First-principles data

PBEsol ΔSCF on r2SCAN geometries run on 4H-SiC in P63mc, O on C's site next to Si on C's site, 4H polytype, charge 0, on the C site with 4 Si at 1.89 Å, atom: Si with 4 Si at 2.17 to 2.21 Å, part of the defect (remark: such values missed their lab check; the frozen core may make Si's shifts 10 to 20% too large) finished: Si 2p core-level shift with respect to the site-averaged pristine bulk value = -2.58 eV
PBEsol ΔSCF on HSE06 geometries run on HfO₂/SiO₂ on Si₀.₇₅Ge₀.₂₅(001) pseudomorphically strained to Si, Si atom (bonded to 1 F at 1.60 Å, 1 O at 1.65 Å, 1 Si at 2.31 Å and 1 Ge at 2.33 Å; bonded to the added F; 0.7 Å into the Si0.75Ge0.25 from the Si0.75Ge0.25/SiO2 interface at the channel's upper face) at a Si dangling bond (backed by one Ge, one O and one Si) with added F (charge 0; 0.2 Å into the Si0.75Ge0.25 from the Si0.75Ge0.25/SiO2 interface at the channel's upper face) in a stack (remark: atoms' shifts narrowly missed their lab check; one small model of the interface; the alloy is an ordered stand-in; the frozen core made Si's shifts 12% too large in test molecules) finished: Si 2p core-level shift relative to the same atom in the defect-free structure = 0.85 eV, initial-state term of ΔEB(Si 2p) relative to the same atom in the defect-free model = 0.71 eV, core-hole screening contribution to the Si 2p shift with respect to the same atom in the absence of the defect = 0.14 eV
PBEsol ΔSCF on HSE06 geometries run on SiO₂ on (11̄00)-oriented SiC (4H polytype), Si atom (bonded to 3 C at 1.94 to 1.96 Å; 0.0 Å from the defect's centre; 0.2 Å into the 4H-SiC from the interface) at a Si dangling bond (backed by three C) (charge -1; 0.2 Å into the 4H-SiC from the interface) in a stack (remark: atoms' shifts narrowly missed their lab check; one small model of the interface; the frozen core made Si's shifts 12% too large in test molecules) finished: Si 2p core-level shift relative to the same atom in the defect-free structure = -1.83 eV, initial-state term of ΔEB(Si 2p) relative to the same atom in the defect-free model = -1.43 eV, core-hole screening contribution to the Si 2p shift with respect to the same atom in the absence of the defect = -0.40 eV
PBEsol ΔSCF on HSE06 geometries run on SiO2 on Si(001), Si atom (bonded to 3 O at 1.60 to 1.62 Å and 1 Sb at 2.63 Å; bonded to the added Sb; 0.1 Å into the Si from the interface) at a Si dangling bond (backed by three Si, a model of the Pb1 centre) with Sb in place of the Si (charge 0; 0.3 Å into the Si from the interface) in a stack (remark: atoms' shifts narrowly missed their lab check; one small model of the interface; the frozen core made Si's shifts 12% too large in test molecules) finished: Si 2p core-level shift relative to the mean binding energy inside defect-free Si = 2.08 eV, Si 2p initial-state shift with respect to the average binding energy in the interior of the silicon without the defect = 1.07 eV, total minus initial-state Si 2p binding energy shift, both relative to the interior average of the defect-free Si = 1.01 eV